Calculated properties

ordered Sc0.5In0.5N (space group No. 166) (-1.5% uniaxial strain along [0001]) was studied in DFT (PBEsol), where its lattice parameter a equals 3.259 angstrom, its c-axis lattice parameter equals 15.32 angstrom, its D_calc equals 6.640 g cm⁻³, its average nearest-neighbor distance ⟨dNN⟩ equals 2.255 angstrom, its d_min(N–first shell) equals 2.236 angstrom and its longest N bond length in the first coordination shell equals 2.313 angstrom. aluminum antimonide (space group No. 166) (at 8 GPa) was studied in DFT (r2SCAN) (remark: doubtful: the k-mesh, or the interpolation on it, may be too coarse), where its lattice parameter a equals 3.137 angstrom, its c-axis lattice parameter equals 14.28 angstrom, its average nearest-neighbor distance ⟨dNN⟩ equals 2.991 angstrom, its d_min(Sb–first shell) equals 2.991 angstrom and its longest Sb bond length in the first coordination shell equals 3.137 angstrom. Ta3Mn3Sb2 (space group No. 25) was studied in DFT (PBE), where its lattice parameter a equals 5.076 angstrom, its b-axis lattice constant equals 5.208 angstrom, its c-axis lattice parameter equals 5.044 angstrom, its D_calc equals 11.85 g cm⁻³, its average nearest-neighbor distance ⟨dNN⟩ equals 2.603 angstrom and its d_min(Sb–first shell) equals 2.766 angstrom. CuInI4 (space group P-3m1) (-1.2% biaxial strain in the (0001) plane) was studied in PBE+D3(BJ), where its lattice parameter a equals 4.041 angstrom, its c-axis lattice parameter equals 26.46 angstrom, its D_calc equals 6.088 g cm⁻³, its average nearest-neighbor distance ⟨dNN⟩ equals 2.923 angstrom, its d_min(Cu–first shell) equals 2.792 angstrom and its longest Cu bond length in the first coordination shell equals 2.794 angstrom. IrCo5 (space group C2/m) (+1.5% uniaxial strain along [100]) was studied in DFT (PBEsol), where its lattice parameter a equals 8.416 angstrom, its b-axis lattice constant equals 2.534 angstrom, its c-axis lattice parameter equals 6.946 angstrom, its D_calc equals 12.04 g cm⁻³, its average nearest-neighbor distance ⟨dNN⟩ equals 2.443 angstrom and its d_min(Ir–first shell) equals 2.534 angstrom. Within DFT (PBEsol), HfTaN2 (space group No. 38) is found to have a lattice parameter a of 5.480 angstrom, a b-axis lattice constant of 9.081 angstrom, a c-axis lattice parameter of 5.248 angstrom, a D_calc of 14.78 g cm⁻³, an average nearest-neighbor distance ⟨dNN⟩ of 2.198 angstrom and a d_min(Hf–first shell) of 2.220 angstrom. TiReS3Se (space group No. 156) was studied in PBE+D3(BJ), where its lattice parameter a equals 3.297 angstrom, its c-axis lattice parameter equals 11.77 angstrom, its D_calc equals 6.134 g cm⁻³ and its average nearest-neighbor distance ⟨dNN⟩ equals 2.422 angstrom. CdHg2STe2 (space group No. 156) was studied in DFT (PBEsol), where its lattice parameter a equals 4.461 angstrom, its c-axis lattice parameter equals 10.90 angstrom, its D_calc equals 7.081 g cm⁻³ and its average nearest-neighbor distance ⟨dNN⟩ equals 2.674 angstrom.